Calculated properties

| Formula | Space group | Method | Remark | Formation energy from the elements [eV atom⁻¹] |
|---|---|---|---|---|
| SnSTe | Pmna | r²SCAN+rVV10 | - | -0.29 |
| ordered Ta$_{0.5}$Nb$_{0.5}$W$_2$Mo | P$\bar{4}$m2 | GGA-PBEsol | - | -0.10 |
| SrHg2P2 | P-3m1 | r²SCAN | - | -0.45 |
| AgC$_4$P$_3$ | Ima2 | HSE06+D3(BJ) | doubtful: it includes the strain energy of another functional's geometry | 1.06 |